Computed values

Task: estimate the rev-vdW-DF2//r2SCAN+rVV10 result for the reaction O-InMe2* + MeNH2 → O-InMe(NHMe)* + CH4 (co-reactant's ligand exchange; following O-H* + InMe3 → O-InMe2* + CH4; the grafted In is bonded to one O and one OH of the surface) on α-cristobalite SiO2(101) surface with 4.9 single silanol groups/nm² (in-plane supercell area of 1.63 nm²) (remark: not checked against measurements; includes a rearrangement of the surface).
Answer: adsorption energy E_ads of the reactant (negative = exothermic) -0.99 eV